Hf5Zn3 [P4/mmm] / DFT-PBEsol / lowest zone-center optical phonon frequency (negative if imaginary): 55.39 cm^-1
TaRh4Al5 [P4/mmm], (110) surface, 4.2 Å film / DFT (r2SCAN) / average nearest-neighbor distance: 2.527 angstrom / slab thickness between the outermost nuclei: 2.126 angstrom / shortest interatomic distance d_min: 2.481 angstrom
Hf3RuCu2 [P4/mmm], neutral Ru-on-Cu antisite, 24-atom cell, from the pure elements / SG4 (remark: doubtful: it includes the strain energy of another functional's geometry) / formation enthalpy: -1.40 eV
In2Al2P3As [P3m1, No. 156], (11-20) face, film thickness 10.1 Å / mBEEF (remark: doubtful: it includes the strain energy of another functional's geometry) / surface formation energy: 0.65 J/m²
ScRu4Sn3 [I4/mmm, No. 139] / PET-OMat-S (machine-learned potential) (remark: without LO-TO splitting) / highest optical phonon frequency at Γ: 272 cm^-1
NaCr5Se8 [C2/m, No. 12], neutral interstitial Se (Se_i), 28-atom supercell, referenced to the pure elements / r2SCAN+rVV10 (remark: doubtful: it includes the strain energy of another functional's geometry) / formation enthalpy: 1.17 eV
Ti4GaC2S [P-6m2, No. 187] / DFT-PBEsol / single-crystal elastic constant C33: 312.2 GPa / single-crystal elastic constant C44: 137.0 GPa / νH: 0.189 / longitudinal acoustic velocity (polycrystalline average): 8.121 km/s / S-wave velocity of the polycrystalline material: 5.030 km/s / Debye temperature from elastic constants: 707.1 K
BaRuPtO6 [P312, No. 149], (11-20) face, film thickness 10.5 Å / optB88-vdW / IP: 5.42 eV
ZrTiO4 [P2/c], (010) surface, 15.4 Å film / LAK (remark: doubtful: it includes the strain energy of another functional's geometry) / surface formation energy: 0.67 J/m²
ordered In0.625Ga0.375S [Cm, No. 8] / DFT (LDA) (remark: doubtful: it includes the strain energy of another functional's geometry) / formation energy: -0.67 eV atom⁻¹
Pt3Cu [R-3m], (11-20) surface, 6.8 Å film / AM05 / mean density of states in a window of roughly ±0.2 eV centred on EF: 1.335 states/eV per atom
Sr4Sb2N [I4/mmm, No. 139], (100) face, film thickness 7.5 Å / r2SCAN+SOC / mean density of states in a window of roughly ±0.2 eV centred on EF: 0.629 states/eV per atom
Sr2PdNi3Sn4 [P-4m2, No. 115], neutral Sn vacancy (V_Sn) (site 2 of 3), 30-atom supercell, referenced to the pure elements / DFT-PBEsol / formation enthalpy: 2.41 eV
GdFe2B2 [I4/mmm, No. 139], (101) face, film thickness 13.4 Å / HSEsol / mean density of states in a window of roughly ±0.2 eV centred on EF: 0.303 states/eV per atom / spin polarization around the Fermi energy: 15.23 % / highest spin moment of any atom: 7.046 Bohr magnetons
InGa7As3Sb5 [Pm, No. 6] / PBE0 (remark: doubtful) / theoretical largest gap near EF: 0.703 eV / theoretical occupied-unoccupied gap: 0.703 eV
Ir4Rh [R-3m, No. 166], (10-11) face, film thickness 4.7 Å / DFT-PBEsol / vacuum work function: 5.46 eV
Sc3Zr [P4/mmm], (110) surface, 4.5 Å film / DFT-PBEsol / vacuum work function: 3.20 eV
Zr2SnSiTe2 [P-4m2, No. 115], Ta substituting for Zr (Ta_Zr), sublattice concentration 1/8 / DFT-PBEsol / substitution energy E_sub: 2.14 eV
CoPTe [Pbca, No. 61] / hybrid DFT (HSE06) / formation energy: -0.32 eV atom⁻¹
Fe3ZnC [Pm-3m, No. 221], neutral Fe vacancy (V_Fe), 35-atom supercell / DFT (r2SCAN) / average nearest-neighbor outward relaxation at the defect site: -0.225 angstrom / largest atomic shift in the host crystal: 0.226 angstrom
Ag2Cr2SiS6 [C2/m, No. 12], (010) face, film thickness 10.2 Å / r2SCAN+rVV10 (remark: not the ground state) / electron affinity χ: 4.55 eV
Ta3NbAs4Se4 [C2] / PET-OMat-S (machine-learned potential) / K0: 109 GPa
Hf4NO [P21/c, No. 14], (001) face, film thickness 14.0 Å / DFT-PBEsol / theoretical bandgap: 0.00 eV
tin(II) sulfide [Cmc21, No. 36], 2D form, layer number N = 1 / rVV10 / IP: 4.73 eV [lab value: SnS (Pnma): ionisation energy 4.71 eV (single crystal, 300 K, XPS)]
PtNiCu6 [C2/m, No. 12], (010) face, film thickness 7.3 Å / DFT-PBEsol / vacuum work function: 4.93 eV
K3NaFe2O8 [P-3m1, No. 164], Os substituting for Fe (Os_Fe), sublattice concentration 1/4 / PBEsol+U / theoretical largest gap near EF: 1.203 eV / theoretical occupied-unoccupied gap: 0.000 eV
Ni2Pt2TiSi3 [P2, No. 3] / DFT (LDA) (remark: doubtful: it includes the strain energy of another functional's geometry) / mixing energy relative to Ni4TiSi3 and Pt4TiSi3 in the Cmm2 structure: 17.28 meV per atom
La3GaO [C2/m, No. 12], (110) face, film thickness 12.4 Å / MACE-MPA-0 (machine-learned potential) / surface formation energy: 0.74 J/m²
Pb5Sn2Se7 [C2/m, No. 12], P substituting for Se (P_Se) (site 4 of 4), sublattice concentration 1/14 / hybrid DFT (HSE06) / substitution energy E_sub: 1.77 eV
Sc3In2AlN6 [Pm, No. 6], neutral N vacancy (V_N) (site 6 of 6), 48-atom supercell / DFT (r2SCAN) / average nearest-neighbor outward relaxation at the defect site: 0.026 angstrom / largest atomic shift in the host crystal: 0.353 angstrom
RbCl2 [I4/mmm, No. 139], Se substituting for Cl (Se_Cl) (6-fold site), sublattice concentration 1/20 / DD-r2SCANH (remark: doubtful: the cell's symmetry or starting geometry may have kept it from a lower structure) / theoretical occupied-unoccupied gap: 2.744 eV
Mg2Sc2Co [I4/mmm, No. 139], (001) face, film thickness 10.0 Å / DFT (r2SCAN) / surface formation energy: 0.84 J/m²